Simulation summary

ZnSnB2O6 (space group R-3, #148) by r²SCAN → quadrupole coupling size (O) 5.46 MHz, highest NQR line (O) 1.56 MHz
Sc2ZrAg (space group P4/mmm) by r²SCAN → quadrupole coupling size (Zr) 4.77 MHz, highest NQR line (Zr) 1.43 MHz, field gradient Vzz (Ag) -4.82 ×10²¹ V/m², field gradient's asymmetry (Ag) 0.00
C8H9CuF8N4Sb (space group P4/nmm, #129) by r²SCAN+rVV10 → quadrupole coupling size (Sb) 27.9 MHz, highest NQR line (Sb) 8.38 MHz, field gradient Vzz (C) 3.24 ×10²¹ V/m², field gradient's asymmetry (C) 0.95, field gradient Vzz (N) -6.65 ×10²¹ V/m², field gradient's asymmetry (N) 0.45
BaYCoMnO5 (space group Cm) by r²SCAN+U → quadrupole coupling size (Mn) 17.2 MHz, highest NQR line (Mn) 5.16 MHz
InCuRbF6 (space group Imma, #74) by r²SCAN+U → quadrupole coupling size (Cu) 152 MHz, highest NQR line (Cu) 75.9 MHz, field gradient Vzz (In) -6.24 ×10²¹ V/m², field gradient's asymmetry (In) 0.97, quadrupole coupling size (In) 117 MHz, highest NQR line (In) 17.9 MHz
C10H6Br2Cl4CuN2 (space group C2/c) by r²SCAN+rVV10 → quadrupole coupling size (N) 2.52 MHz, highest NQR line (N) 2.06 MHz, field gradient Vzz (Br) 78.3 ×10²¹ V/m², field gradient's asymmetry (Br) 0.09, quadrupole coupling size (Br) 585 MHz, highest NQR line (Br) 293 MHz
AlNiHf (space group P-62m, #189) by r²SCAN → quadrupole coupling size (Al) 3.15 MHz, highest NQR line (Al) 0.931 MHz
PaK6O6 (space group R-3, #148) by r²SCAN → quadrupole coupling size (O) 2.91 MHz, highest NQR line (O) 0.868 MHz
SrLa2SnN (space group P4/mmm) by r²SCAN+rVV10 → quadrupole coupling size (N) 0.992 MHz, highest NQR line (N) 0.744 MHz
Al3ZnZr2 (space group P63/mmc, #194) by r²SCAN → quadrupole coupling size (Zn) 10.5 MHz, highest NQR line (Zn) 3.16 MHz, field gradient Vzz (Al) 0.83 ×10²¹ V/m², field gradient's asymmetry (Al) 0.78, quadrupole coupling size (Al) 2.96 MHz, highest NQR line (Al) 0.812 MHz
In2LaSb (space group P4/mmm, #123) by r²SCAN+rVV10 → quadrupole coupling size (In) 237 MHz, highest NQR line (In) 38.4 MHz, field gradient Vzz (Sb) 22.8 ×10²¹ V/m², field gradient's asymmetry (Sb) 0.00, quadrupole coupling size (Sb) 299 MHz, highest NQR line (Sb) 89.8 MHz
TlFrS (space group Pnma, #62) by r²SCAN+rVV10 → quadrupole coupling size (S) 4.27 MHz, highest NQR line (S) 2.14 MHz
TiVAu (space group P4/nmm) by r²SCAN → quadrupole coupling size (V) 0.883 MHz, highest NQR line (V) 0.189 MHz
NbHfS4 (space group P2/m, #10) by r²SCAN+rVV10 → quadrupole coupling size (Nb) 38.8 MHz, highest NQR line (Nb) 6.37 MHz
AlCsSi3O8 (space group P-1, #2) by r²SCAN → quadrupole coupling size (Al) 3.23 MHz, highest NQR line (Al) 0.884 MHz
Ta4LaGe2 (space group Cmmm, #65) by r²SCAN → quadrupole coupling size (Ge) 41.1 MHz, highest NQR line (Ge) 6.83 MHz